{"compound": "orthorhombic ordered W0.5Mo0.5Si", "space_group": "Imm2", "system": "using the WTiSi2 cell parameters", "method": "HISS", "computed band-gap energy [eV]": 0.00}
{"compound": "tetragonal Ti2PdNiZn2In2", "space_group": "P-4m2", "system": "using the Zr2PdNiZn2In2 cell parameters", "method": "HISS", "computed band-gap energy [eV]": 0.00}